Crystal & Case & Method & Remark & Result \\
\hline
amorphous indium gallium zinc oxide with an atomic ratio of In:Ga:Zn = 1:2:1 & In atom (neighbours O at 2.10, 2.14, 2.16 and 2.17 Å; nearest metal Ga at 2.98 Å; 1.85 Å from the defect) at an O vacancy (charge +1; the missing O was bonded to 1 In and 2 Ga; nearest metals Ga at 1.7 Å, In at 1.8 Å, Ga at 2.8 Å, Zn at 3.3 Å and Ga at 3.4 Å) & HSE06 on r2SCAN geometries & a learned potential made the glass; this form is never the stable one in HSE06 & site-projected s spin magnetisation (PAW sphere) 0.087 electrons; l = 1 projected spin population in the atom's PAW augmentation sphere 0.061 electrons; local d spin magnetization in the PAW sphere 0.009 electrons \\
amorphous gallium-zinc oxide (5:1 Ga:Zn) & Ga atom (neighbours O at 1.83, 1.84 and 1.92 Å; H at 1.55 Å; nearest metal Ga at 3.03 Å; 1.55 Å from the defect) at an O vacancy holding one H (charge 0; as H on metal; the missing O was bonded to 3 Ga; nearest metals Ga at 1.9 Å, Ga at 1.9 Å, Ga at 2.0 Å, Ga at 3.6 Å and Zn at 3.7 Å) & LAK on r2SCAN geometries & a learned potential made the glass; this form is never the stable one in HSE06 & site-projected s spin magnetisation (PAW sphere) 0.011 electrons; l = 1 projected spin population in the atom's PAW augmentation sphere 0.014 electrons; local d spin magnetization in the PAW sphere 0.007 electrons \\
amorphous In-Zn oxide (In:Zn = 2:1) & In atom (neighbours O at 2.08, 2.14, 2.15, 2.16, 2.19 and 2.54 Å; nearest metal In at 3.07 Å; 5.44 Å from the defect) at an O vacancy (charge +1; the missing O was bonded to 4 In; nearest metals In at 2.0 Å, In at 2.3 Å, In at 2.4 Å, In at 2.8 Å and Zn at 3.7 Å) & HSE06 on r2SCAN geometries & a learned potential made the glass; the structure isn't a minimum in HSE06; it may ionize in a larger cell; this form is never the stable one in HSE06 & site-projected s spin magnetisation (PAW sphere) 0.002 electrons; l = 1 projected spin population in the atom's PAW augmentation sphere 0.001 electrons; local d spin magnetization in the PAW sphere 0.001 electrons \\
amorphous InGaZnO4 of low density (4.75 g/cm³) & In atom (neighbours O at 2.05, 2.13, 2.13, 2.15 and 2.20 Å; nearest metal Zn at 2.92 Å; 4.19 Å from the defect) at an O vacancy (charge +1; the missing O was bonded to 2 In, 1 Ga and 1 Zn; nearest metals Ga at 2.1 Å, In at 2.1 Å, Zn at 2.6 Å, In at 2.6 Å and Zn at 3.5 Å) & LAK on r2SCAN geometries & a learned potential made the glass; this form is never the stable one in HSE06 & site-projected s spin magnetisation (PAW sphere) 0.003 electrons; l = 1 projected spin population in the atom's PAW augmentation sphere 0.000 electrons; local d spin magnetization in the PAW sphere 0.000 electrons \\
amorphous indium-gallium oxide (1:5 In:Ga) & Ga atom (neighbours O at 1.88, 1.89, 1.94, 1.98 and 1.99 Å; nearest metal Ga at 2.80 Å; 2.9 Å from the defect) at interstitial H (charge 0; as H on metal; nearest metals Ga at 2.1 Å, Ga at 2.2 Å, Ga at 2.9 Å, Ga at 2.9 Å and In at 3.1 Å) & HSE06 on r2SCAN geometries & a learned potential made the glass; the structure isn't a minimum in HSE06; this form is never the stable one in HSE06 & site-projected s spin magnetisation (PAW sphere) -0.001 electrons; l = 1 projected spin population in the atom's PAW augmentation sphere -0.002 electrons; local d spin magnetization in the PAW sphere 0.001 electrons \\
amorphous Ga2O3 & Ga atom (neighbours O at 1.82, 1.86, 1.92, 1.99 and 2.21 Å; nearest metal Ga at 3.09 Å; 4.5 Å from the defect) at an O vacancy (charge +1; the missing O was bonded to 3 Ga; nearest metals Ga at 1.8 Å, Ga at 1.8 Å, Ga at 2.8 Å, Ga at 3.1 Å and Ga at 3.6 Å) & r2SCAN & a learned potential made the glass; this form is never the stable one in HSE06 & site-projected s spin magnetisation (PAW sphere) 0.004 electrons; l = 1 projected spin population in the atom's PAW augmentation sphere 0.003 electrons; local d spin magnetization in the PAW sphere 0.001 electrons \\
amorphous indium gallium zinc oxide with an atomic ratio of In:Ga:Zn = 1:1:2 & In atom (neighbours O at 2.09, 2.12, 2.14, 2.16 and 2.37 Å; nearest metal Ga at 3.08 Å; 4.77 Å from the defect) at an O vacancy holding one H (charge 0; as H on metal; the missing O was bonded to 1 In and 2 Zn; nearest metals In at 1.6 Å, Zn at 2.2 Å, Zn at 2.4 Å, Zn at 3.1 Å and Ga at 3.4 Å) & r2SCAN & a learned potential made the glass; it may ionize in a larger cell; this form is never the stable one in HSE06 & site-projected s spin magnetisation (PAW sphere) 0.010 electrons; l = 1 projected spin population in the atom's PAW augmentation sphere 0.004 electrons; local d spin magnetization in the PAW sphere 0.001 electrons \\
amorphous indium gallium zinc oxide with an atomic ratio of In:Ga:Zn = 5:1:6 & Zn atom (neighbours O at 1.90, 1.93 and 1.96 Å; nearest metal Zn at 2.97 Å; 1.92 Å from the defect) with the most spin in its sphere at an O vacancy (charge +1; the missing O was bonded to 4 Zn; nearest metals Zn at 1.8 Å, Zn at 1.8 Å, Zn at 1.9 Å, Zn at 2.1 Å and Ga at 3.4 Å) & r2SCAN & a learned potential made the glass; it may ionize in a larger cell; this form is never the stable one in HSE06 & site-projected s spin magnetisation (PAW sphere) 0.032 electrons; l = 1 projected spin population in the atom's PAW augmentation sphere 0.038 electrons; local d spin magnetization in the PAW sphere 0.012 electrons \\
amorphous indium gallium zinc oxide with an atomic ratio of In:Ga:Zn = 1:4:1 & Ga atom (neighbours O at 1.87, 1.89 and 1.90 Å; nearest metal Ga at 3.06 Å; 1.75 Å from the defect) with the most spin in its sphere at an O vacancy (charge +1; the missing O was bonded to 1 In and 2 Ga; nearest metals Ga at 1.8 Å, Ga at 2.0 Å, In at 3.1 Å, Ga at 3.2 Å and Zn at 3.3 Å) & HSE06 on r2SCAN geometries & a learned potential made the glass; this form is never the stable one in HSE06 & site-projected s spin magnetisation (PAW sphere) 0.145 electrons; l = 1 projected spin population in the atom's PAW augmentation sphere 0.113 electrons; local d spin magnetization in the PAW sphere 0.011 electrons \\
amorphous In-Zn oxide (In:Zn = 1:1) & In atom (neighbours O at 2.14, 2.17, 2.19, 2.19, 2.20 and 2.32 Å; nearest metal Zn at 3.10 Å; 4.38 Å from the defect) at interstitial H (charge 0; as H on metal; nearest metals Zn at 1.7 Å, Zn at 1.9 Å, Zn at 2.5 Å, Zn at 3.1 Å and Zn at 3.1 Å) & LAK on r2SCAN geometries & a learned potential made the glass; the structure isn't a minimum in HSE06; this form is never the stable one in HSE06 & site-projected s spin magnetisation (PAW sphere) -0.001 electrons; l = 1 projected spin population in the atom's PAW augmentation sphere 0.000 electrons; local d spin magnetization in the PAW sphere 0.001 electrons \\
amorphous indium gallium zinc oxide with an atomic ratio of In:Ga:Zn = 3:1:2 & In atom (neighbours O at 2.10, 2.16, 2.18, 2.19 and 2.20 Å; nearest metal Ga at 2.97 Å; 2.5 Å from the defect) at an O vacancy (charge +1; the missing O was bonded to 1 In, 1 Ga and 2 Zn; nearest metals Zn at 2.1 Å, Zn at 2.1 Å, In at 2.5 Å, Ga at 2.9 Å and Ga at 3.2 Å) & r2SCAN & a learned potential made the glass; it may ionize in a larger cell; this form is never the stable one in HSE06 & site-projected s spin magnetisation (PAW sphere) 0.007 electrons; l = 1 projected spin population in the atom's PAW augmentation sphere 0.003 electrons; local d spin magnetization in the PAW sphere 0.002 electrons \\
amorphous indium-zinc oxide (1:3 In:Zn) & O atom (neighbours Zn at 1.94 Å (which has 4 O), Zn at 1.97 Å (4 O), Zn at 2.00 Å (4 O), In at 2.21 Å (4 O); 2.72 Å from the defect) at an O vacancy (charge +1; the missing O was bonded to 2 In and 2 Zn; nearest metals In at 1.8 Å, Zn at 2.3 Å, In at 2.6 Å, Zn at 3.2 Å and Zn at 3.3 Å) & r2SCAN & a learned potential made the glass; it may ionize in a larger cell; this form is never the stable one in HSE06 & site-projected s spin magnetisation (PAW sphere) 0.007 electrons; l = 1 projected spin population in the atom's PAW augmentation sphere 0.056 electrons \\